Simulation summary

With DFT-PBEsol, we obtain for Ag2SiTeSe2 (space group No. 44) an alloy formation enthalpy from the Imm2 parent compounds Ag2SiTe3 and Ag2SiSe3 of -15.55 meV atom⁻¹.